Task: estimate the DFT (r2SCAN) result for Ge at the Σ7 (21-30)[0001] symmetric tilt grain boundary in hcp Ru (one solute atom per 0.61 nm²) (remark: not checked against measurements; the host has moments that may be an artifact).
Answer: ΔE$_{seg}$,FS from substitutional bulk Ru, solute in as-cleaved position, negative if bound -2.26 eV